Computed values

Sr2Zn3Ga5 [P-4m2], neutral H interstitial, 30-atom cell, from the pure elements by PBEsol -> formation energy -0.09 eV
Ba2SrPt7B2 [C2/m], neutral B vacancy, 36-atom cell, from the pure elements by MACE-MPA-0 (machine-learned potential) -> formation energy 1.01 eV
Fr<sub>2</sub>ScAgCl<sub>6</sub> [Fm-3m] by HSE06 -> mean electron effective mass 0.58 m_e
GaScInN<sub>3</sub> [Cc] by r2SCAN (remark: doubtful) -> hole mass (harmonic mean over directions) 2.699 m_e